GaAlP2 (space group P3m1) (+1.6% uniaxial strain along [0001], other dimensions held) was studied in r²SCAN, where its hole conductivity effective mass (directional harmonic mean) equals 0.333 m_e.